r²SCAN run on β-CdP₂ finished: bulk modulus = 62 GPa
r²SCAN run on Zr4NbTe4 [I4/m] finished: bulk modulus = 69 GPa